When Nb12Rh3Ir (Pmmm) is calculated with DFT-r2SCAN, the resistivity × MFP, worst axis is 15.9 ×10⁻¹⁶ Ω m².
When Tm₄Ni₁₃C₄ (Cmmm) is calculated with DFT-r2SCAN, the resistivity × MFP, worst axis is 30.1 ×10⁻¹⁶ Ω m².